Computed values

* Rb3TaSe4 (space group I-43m): DFT-PBEsol (remark: doubtful: the cell is unstable against strain in DFT) elastic constant C11 36.31 GPa, elastic constant C12 3.90 GPa, elastic constant C44 -5.33 GPa
* Ta4MnRu (space group Pmmn): DFT-r2SCAN average volume per atom 16.0 A^3/atom
* Pt4Rh2NiAl7 (space group C2/m): DFT-PBEsol average volume per atom 13.7 A^3/atom
* ordered In0.625Ga0.375As (space group C2/m): HISS (remark: doubtful) electronic density of states near the Fermi level (within about 0.4 eV) 0.393 states/eV per atom
* Cd3HgS3Se (space group P4/mmm): WC electronic density of states near the Fermi level (within about 0.2 eV) 0.170 states/eV per atom
* SbNiF6 (space group R-3), P = 3 GPa: DFT-HSE06 magnetization M 0.13 μ_B/atom
* Hf2Al (space group Cmcm): DFT-PBEsol average volume per atom 19.5 A^3/atom
* ordered Ge0.5Sn0.5S0.25Te0.625Se0.125 (space group P2/m), under biaxial strain of +3% in the (001) plane: DFT-PBEsol theoretical energy gap 0.00 eV
* ordered Fe3Si0.5Ge0.5 (space group P4/mmm), spin-polarized, FM: rMGGAC theoretical energy gap 0.00 eV
* Ba2GaNbO6 (space group P4/mmm), -1.6% uniaxial deformation along [100]: DFT-PBEsol average volume per atom 13.0 A^3/atom
* Sc2InS (space group R-3m), -3% uniaxial deformation along [1-100]: DFT-PBEsol average volume per atom 19.9 A^3/atom
* Ce2CuRh5B2 (space group I4/mmm): DFT-r2SCAN magnetization M 0.06 μ_B/atom
* NaUSe4 (space group R-3m): SevenNet-l3i5 (machine-learned potential) (remark: doubtful: it relaxed to a cell whose proportions differ from the given one's by over 8%) average volume per atom 26.4 A^3/atom
* InSnO3 (space group P-31m), under biaxial strain of -1.6% in the (0001) plane: DFT-r2SCAN length of lattice vector a 5.402 Å, lattice parameter c 6.698 Å, theoretical density 5.523 g/cc, average nearest-neighbor distance 2.012 Å, minimum first-shell distance around O 1.977 Å, largest O–ligand distance in the first coordination shell 2.153 Å
* La2NiZn3 (space group Pmm2): optB88-vdW electronic density of states near the Fermi level (within about 0.2 eV) 0.821 states/eV per atom
* ordered Cd0.2Hg0.4Zn0.4S (space group R3m), P = 8 GPa: DFT-HSE06 length of lattice vector a 3.870 Å, lattice parameter c 48.86 Å, theoretical density 6.325 g/cc, average nearest-neighbor distance 2.361 Å, minimum first-shell distance around Hg 2.431 Å, largest Hg–ligand distance in the first coordination shell 2.471 Å
* CaAgBr4 (space group I4/mcm): DFT-PBEsol average volume per atom 27.9 A^3/atom
* Cu2ZnTiS4 (space group I-4): DFT-PBEsol average volume per atom 18.4 A^3/atom
* ZnS2C2Se6F6 (space group R-3), at 8 GPa: rev-vdW-DF2 theoretical energy gap 0.00 eV
* P4SeO7 (space group P-1): TASK (remark: doubtful) average electron effective mass 1.52 m₀
* NiPd2CuSn4 (space group C2/m), +2.4% uniaxial strain along [001]: PET-MAD-S 1.6 (machine-learned potential) average volume per atom 19.0 A^3/atom
* LuV2 (space group P6/mmm): PBEsol+U electronic density of states near the Fermi level (within about 0.2 eV) 1.224 states/eV per atom, mean Fermi velocity ⟨vF⟩ 2.470 10⁵ m/s
* β-Ge3N4 (space group P63/m): DFT-r2SCAN (remark: doubtful: two programs disagree under PBEsol) hole eff. mass (directional harmonic avg.) 5.699 m₀
* LaFeCo (space group Imma), cell parameters taken from ScFeCo: GAM magnetization M 0.87 μ_B/atom
* ordered MgSe0.125Te0.875 (space group Fmm2): DFT-HSE06 theoretical energy gap 3.14 eV
* C4H8N10O8 (space group P-1), P = 3 GPa: r2SCAN+rVV10 (remark: doubtful) average electron effective mass 4.04 m₀
* MoRuIrO6 (space group P3m1), -3.6% biaxial strain in the (0001) plane, other dimensions held: DFT (LDA) magnetization M 0.18 μ_B/atom
* NbRu2Li (space group Fm-3m): PET-OMat-S (machine-learned potential) longitudinal acoustic velocity (polycrystalline average) 5.419 km/s, transverse sound velocity vt of the polycrystalline aggregate 2.541 km/s, elastic-constant Debye temperature TD 350.6 K
* CS2 (space group Pbcn), at 2 GPa: rVV10 average volume per atom 21.8 A^3/atom
* Hg7Se5Te2 (space group R3m): DFT-PBEsol average volume per atom 30.6 A^3/atom
* HfPtGe (space group Pnma): DFT-PBEsol heat of formation -0.97 eV per atom
* Sr2ScRuO6 (space group P-1), cell parameters taken from Sr2LaRuO6: PBEsol+DMFT theoretical energy gap 1.22 eV